We ran r2SCAN shifted to the HSE06 gap on Ba2Se3O8 (space group P-1, #2) and found that its refractive index at 589 nm in a direction 26° from the b axis is 1.74, its refractive index at 589 nm for light polarized at 21° to a is 1.78 and its RI at 589 nm (38° from the c axis) is 1.86.

When RhTiCa (space group P4/nmm, #129) is calculated with r²SCAN, the avg. Bader charge (Ca) is 1.31 e, the avg. Bader charge (Ti) is 1.21 e and the avg. Bader charge (Rh) is -2.52 e.